First-principles data

gas-phase reaction Al(acnac)3 → Al(acnac)2 + acnac, acnac: 4-methylamino-3-penten-2-onato
functional: r²SCAN-D4//PBE0-D3(BJ)
remark: not checked against measurements; the program warned about an electronic state
BDE at 298 K: 361.3 kJ mol⁻¹

gas-phase reaction Ge(NMe2) → Ge + NMe2
functional: ωB97M(2)//PBE0-D3(BJ)
remark: not checked against measurements
BDE at 298 K: 313.2 kJ mol⁻¹